Calculated properties

amorphous SiO$_{2}$ surface bearing 4.1 OH groups per nm², MoCl5 adsorbed on a full inhibitor layer of benzotriazole (bound by benzotriazole + OH* → C6H4N3* + H2O; 2.1 per nm²), 1.45 nm² cell by transition-state theory on r2SCAN+rVV10 (remark: not checked against measurements; one patch of a glass that a learned potential made; the slab has a lower form; with estimated vibrations) -> Arrhenius activation energy E$_{a}$,des for desorption of the intact molecule, T = 400 °C 0.98 eV, log₁₀ of the Arrhenius prefactor for desorption of the intact molecule, in s⁻¹, at 400 °C 17.8, log10(k$_{des}$/s⁻¹) for molecular desorption at 250 °C 8.3, log10(k$_{des}$/s⁻¹) for molecular desorption at 400 °C 10.5, log10(k$_{des}$/s⁻¹) for molecular desorption at 550 °C 11.8
amorphous Si$_{3}$N$_{4}$ surface with 4.3 NH$_{2}$ nm⁻² and 4.3 NH nm⁻², MoO2Cl2 adsorbed on a full inhibitor layer of 1,2,4-triazole (bound by triazole + NH2* → C2H2N3* + NH3; 3.4 per nm²), 1.16 nm² cell by transition-state theory on r2SCAN+rVV10 (remark: not checked against measurements; one patch of a glass that a learned potential made; the slab has a lower form; with estimated vibrations) -> Arrhenius activation energy E$_{a}$,des for desorption of the intact molecule, T = 400 °C 1.26 eV, log₁₀ of the Arrhenius prefactor for desorption of the intact molecule, in s⁻¹, at 400 °C 17.7, log10(k$_{des}$/s⁻¹) for molecular desorption at 250 °C 5.6, log10(k$_{des}$/s⁻¹) for molecular desorption at 400 °C 8.3, log10(k$_{des}$/s⁻¹) for molecular desorption at 550 °C 10.0